Calculated properties

At the DFT-r2SCAN level, cubic DyMgPdAg (F-43m, #216) shows a phonon-limited resistivity at 300 K along the best direction in r2SCAN of 20.94 μΩ cm, a ratio of the highest to the lowest resistivity by direction in r2SCAN of 1.00, a phonon-limited resistivity at 77 K by Ziman's formula in r2SCAN of 4.71 μΩ cm, a rise of the phonon-limited resistivity with temperature at 300 K in r2SCAN of 0.341 % per K, a Drude lifetime of the electrons at 300 K in r2SCAN of 6.1 fs and a plasma energy in r2SCAN of 6.17 eV.

According to DFT-r2SCAN, monoclinic Zr5ReOs4 (C2/m, #12) has a phonon-limited resistivity at 300 K along the best direction in r2SCAN of 2.96 μΩ cm.